Calculated properties

| Formula | Symmetry | Case | Method | Remark | Result |
|---|---|---|---|---|---|
| the reaction MoOCl3* → MoCl3* + O* on Mo(110) precovered with 10.7 H per nm² | - | 1.12 nm² cell | RPBE//rev-vdW-DF2 | - | energy of the transition state relative to the gas-phase reactant -1.80 eV; energy of the transition state less that on the clean surface, both relative to the gas 0.92 eV |
| the aqueous cleavage of the Si-H bond of SiH(SiH3)2-H (a cluster model of silicon) by HF | - | 1 further explicit water, etchant at 1 mol/L, direct path with no adduct | PBE0-D3(BJ)/SMD//B3LYP-D4 | this method missed its lab check | Gibbs energy of the reactant complex relative to the separated reactants (25 °C) 27.2 kJ/mol; Gibbs energy of the transition state relative to the separated reactants (Si-F forms, Si-H breaks and H transfer, 25 °C) 143.0 kJ/mol; Gibbs energy of the product complex relative to the separated reactants (25 °C) -20.4 kJ/mol |
| indium monophosphide | - | tin on the indium site next to a phosphorus vacancy defect, charge-state-specific ground-state geometry | DFT-r2SCAN | - | relaxation volume (charge 0) -14.1 Å³; slope of the formation energy with tensile biaxial strain in the (001) plane (charge 0, minimum over orientations) 11 meV/%; slope of the formation energy with tensile biaxial strain in the (001) plane (charge 0, maximum over orientations) 141 meV/%; slope of the formation energy with tensile strain under uniaxial stress along [110] (charge 0, minimum over orientations) -21 meV/%; slope of the formation energy with tensile strain under uniaxial stress along [110] (charge 0, maximum over orientations) 120 meV/% |
| EI fragmentation W(PF<sub>3</sub>)<sub>4</sub> + e⁻ → [PF<sub>3</sub>]⁺ + W(PF<sub>3</sub>)<sub>3</sub> + 2e⁻ (gas phase) | - | - | ωB97M-V//ωB97X-D3(BJ) | not checked against measurements | thermochemical threshold energy at 0 K 13.16 eV |
| gallium monoarsenide | - | copper on the gallium site next to an arsenic vacancy defect, charge +1, atom: Ga with 3 As at 2.39 to 2.40 Å, 3.0 Å from the defect | PBEsol ΔSCF on r2SCAN geometries | such values missed their lab check, which had only other elements; one k-point can split like atoms by about 0.3 eV; less sure, as charge may have moved towards the hole | core-level Ga 2p binding-energy shift (relative to the perfect crystal) 0.73 eV |
| wurtzite GaN co-doped with Zn (16.7% of cation sites) and Zr (16.7% of cation sites) | - | film orientation (0001), biaxial strain -2%, one Ga<sub>32</sub>Zn<sub>8</sub>Zr<sub>8</sub>N<sub>48</sub> SQS, switching path: uniform, via layered hexagonal | DFT-r2SCAN | not checked against measurements | switching barrier 449.3 meV per formula unit; energy of the reversed state relative to the start, with the dopants left in place -3.8 meV per formula unit; spontaneous polarization (half the charge switched along c) 130.6 μC/cm² |
| pristine monoclinic ZrO<sub>2</sub>(-111) | - | surface Zr atom (bonded to 6 O, and to O of the adsorbate; 1.4 Å below the adsorbate-free surface's top heavy atom) beside reacted SiMe3(OMe) (split into C3H9Si (on O) and CH3O (on Zr)), surface coverage 0.75 nm⁻² | r2SCAN ΔSCF on r2SCAN+rVV10 geometries | its lab check passed, but had no case like this; other products may be lower; less sure for a transition metal in a compound | core-level Zr 3d5/2 binding-energy shift (relative to the substrate's own line) 0.02 eV; initial-state part of the Zr 3d5/2 shift (relative to the substrate's own line) -0.04 eV; final-state (screening) part of the Zr 3d5/2 shift (relative to the substrate's own line) 0.06 eV |
| the gas-phase protolysis Mo(NH2)2Cl2 + NH3 → Mo(NH2)3Cl + HCl | - | - | ωB97X-D3(BJ) | - | Mo-N distance (new bond in the first product) 1.93 Å; Mo-N Mayer bond order (new bond in the first product) 1.12; Hirshfeld charge on the Mo in the first product 0.70 e; H-Cl distance (new bond in the second product) 1.28 Å; H-Cl Mayer bond order (new bond in the second product) 0.99 |
| the reaction Zr(CH3NCH2)* → Zr* + CH3NCH2* on Al-terminated D023-ZrAl3(110) | - | - | rev-vdW-DF2 | this method missed its lab check | activation barrier from the adsorbed reactant 1.23 eV |
| H-covered Ge(001)-2×1 | - | reaction SiHCl3(g) + H* → SiHCl2* + HCl(g) (exchange with a surface group; the two bonds swap partners) at a surface Ge atom, 2.56 nm² cell | ωB97M-V//r2SCAN+rVV10 with a CCSD(T) cluster correction | not checked against measurements | activation barrier (from the adsorbed state) 2.03 eV; transition-state energy (relative to the separated reactants) 1.62 eV; reverse barrier (from the adsorbed products) 1.49 eV; overall barrier (largest rise from any state to a later one, desorption included) 2.03 eV |
| clean wurtzite ZnO(10-10) slab | - | ordered monolayer of the carboxylic acid C12H22O2 (R-COOH → RCOO* + H*, R = undec-10-enyl, H* on a surface anion) | r2SCAN+rVV10 on rev-vdW-DF2 geometries | this kind of calculation missed its lab check | packing density with the lowest energy per molecule (out of 2.98, 3.98 and 4.47) 2.98 molecules/nm² |
| F-bearing amorphous SiO<sub>2</sub>, rearranged | - | one impact of a neutral 15 eV Ar atom, incident along the normal, aimed at a point 0.1 Å from the highest atom, which is F, on a line that passes 0.10 Å from F 0.8 Å above the top and 1.02 Å from Si 0.4 Å below the top, slab at 0 K, at the moment of the greatest force on the projectile | r2SCAN+rVV10 on r2SCAN geometries | not checked against measurements; one trajectory, not a mean; a learned potential made the glass | potential energy (relative to the slab at rest and the projectile far away) 6.34 eV |
| ferroelectric o-phase (Pca21) Hf<sub>0.5</sub>Zr<sub>0.5</sub>O<sub>2</sub> (001) layer between two grounded W (110) contacts | - | 8 cation planes, ordered alloy, bcc W strained to the film, abrupt single-domain model, polarization relative to cubic fluorite, pointing from bottom to top, one extra O atom between cation planes 2 and 3 from the bottom, one per 79 Å², neutral cell | r2SCAN+rVV10 | not checked against measurements; the added atom left the layer that it was put in | formation energy of the added O (relative to O2 at 0 K, uncorrected) -1.03 eV; number of electrons that the defect gives the bottom electrode's own atoms (Bader) -0.41; number of electrons that the defect gives the top electrode's own atoms (Bader) -0.15; Bader charge of the added O -1.24 e |
| In-O bond breaking by H2O, with assistance from NH<sub>3</sub>, in the water-solvated In(OH)<sub>2</sub>(H<sub>2</sub>O)-OIn(OH)<sub>2</sub>(H<sub>2</sub>O) cluster model of In<sub>2</sub>O<sub>3</sub> | - | microsolvated by 3 additional H2O, c(etchant) = 1 mol/L, bond hydrolysis | r2SCAN-D4/SMD//B3LYP-D4 | this method missed its lab check; includes the metal's uptake of water; the metal may hold too few waters; forms with a further bridge, which can be much lower, were left out | Gibbs energy of the reactant complex relative to the separated reactants (25 °C) -71.9 kJ/mol; Gibbs energy of the product complex relative to the separated reactants (25 °C) -39.4 kJ/mol |
| niobium disilicide | P6<sub>2</sub>22 | Au<sub>i</sub> migration | DFT-r2SCAN | - | Bader charge of Au (in the lowest state) -2.46 e; magnetic moment of Au (in the lowest state) 0 μB; relaxation volume (in the lowest state) 27.4 Å³; shortest Au-Si distance (in the lowest state) 2.27 Å; shortest Au-Nb distance (in the lowest state) 2.75 Å |
| cubic yttrium sesquioxide | - | calcium on the yttrium site next to hafnium on the yttrium site, charge -1, spin 1/2, on the Y site with 6 O at a mean 2.28 Å and the Y site with 6 O at a mean 2.28 Å, about C1 symmetry, nucleus: O with 4 Y at 2.21 to 2.28 Å, 4.16 Å from the atom with the most spin | r2SCAN on HSE06 geometries | - | quadrupole coupling eQVzz/h of ¹⁷O -0.91 MHz; net spin on the atom (in its Voronoi cell) 0.061 electrons |
| monoclinic hafnium(IV) oxide | - | barium on the hafnium site next to copper in an interstitial position, charge +1, spin 1, about C1 symmetry, nucleus: Hf with 7 O at 2.03 to 2.37 Å, 3.35 Å from the atom with the most spin | DFT-HSE06 | - | net spin on the atom (in its Voronoi cell) -0.013 electrons; net s spin on the atom (in its PAW sphere) -0.001 electrons; net p spin on the atom (in its PAW sphere) -0.001 electrons; net d spin on the atom (in its PAW sphere) -0.013 electrons |
| V_O–2F complex near the Al<sub>2</sub>O<sub>3</sub>/As-terminated In<sub>0.5</sub>Ga<sub>0.5</sub>As(001) interface | - | 1.0 Å deep in a-Al<sub>2</sub>O<sub>3</sub> from interface 1 (top As-terminated (001) surface of In<sub>0.5</sub>Ga<sub>0.5</sub>As) | DFT-HSE06 | one site in one model; shallow levels aren't counted | stable charge across the gap of In0.5Ga0.5As 0.00 e |
| H atom transfer from adsorbed CH<sub>3</sub>NHCH<sub>2</sub>CH<sub>2</sub>N(CH<sub>3</sub>)CH<sub>3</sub> to the Al-terminated NiAl(100) surface, leaving CH<sub>3</sub>N(CH<sub>3</sub>)CH<sub>2</sub>CH<sub>2</sub>NCH<sub>3</sub>* | - | - | rev-vdW-DF2 | not checked against measurements | reaction energy (each species adsorbed separately) -0.73 eV |
| amorphous indium gallium zinc oxide with an atomic ratio of In:Ga:Zn = 2:1:3 | - | In atom (bonded to 5 O; to 6 O without the defect; 3.55 Å from the defect) at interstitial H (charge -1; as a hydroxyl; nearest metals Zn at 2.5 Å, In at 2.7 Å, Zn at 2.7 Å, Zn at 2.8 Å and In at 3.1 Å) | HSE06 on r2SCAN geometries | such values missed their lab check, which had only other elements; a learned potential made the glass; metals trap two of the electrons, and in HSE06 such forms are almost never as stable as charge +1; includes a lasting rearrangement of the glass; the sign means little, as η is near 1 | quadrupole coupling C_Q of ¹¹⁵In -234 MHz |
| amorphous indium gallium zinc oxide with an atomic ratio of In:Ga:Zn = 2:1:2 | - | O atom (bonded to 2 In and 1 Zn; 2.99 Å from the defect) at an O vacancy holding two H (charge 0; as two H on metals; the missing O was bonded to 1 In, 1 Ga and 1 Zn; nearest metals Ga at 1.7 Å, Zn at 2.1 Å, In at 2.2 Å, Zn at 3.4 Å and Ga at 3.5 Å) | HSE06 on r2SCAN geometries | such values missed their lab check; a learned potential made the glass | quadrupole coupling C_Q of ¹⁷O 5.93 MHz |
| Hf<sub>0.75</sub>Zr<sub>0.25</sub>O<sub>2</sub>:Ti (Pca2₁, Ti on 6.25% of cation sites) | - | stress-free, one Hf<sub>23</sub>Zr<sub>7</sub>Ti<sub>2</sub>O<sub>64</sub> SQS, homogeneous ferroelectric reversal along the tetragonal-mediated path | DFT-r2SCAN | the same calculation in r2SCAN+rVV10 missed its lab check; real films switch at far lower fields | intrinsic coercive field from the path's steepest slope (forward) 11.5 MV/cm; intrinsic coercive field from the path's steepest slope (backward) 17.9 MV/cm |
| reaction Al(CH3)* → Al* + CH3* on Al-terminated Al3Ta(110) precovered with 17.2 Al per nm² | - | surface cell area 1.4 nm² | r2SCAN+rVV10//rev-vdW-DF2 | the same calculation in rev-vdW-DF2 missed its lab check on clean surfaces' barriers; the saddle has no imaginary mode on a rigid slab | activation barrier from the adsorbed reactant 0.90 eV; energy of the transition state less that on the clean surface, both relative to the gas 0.01 eV |
| pristine hexagonal La<sub>2</sub>O<sub>3</sub>(0001) | - | S atom (in F4S; bonded to 4 F) of reacted SF6 (split into F4S (on La) and 2 × F (on La)), surface coverage 0.83 nm⁻² | r2SCAN ΔSCF on r2SCAN+rVV10 geometries | its lab check passed, but had no case like this; other products may be lower; a little less sure, as it converged slowly; functionals disagree widely | core-level S 2p3/2 binding energy (from the vacuum level of the adsorbate-free surface, calibrated to one measured line) 174.54 eV |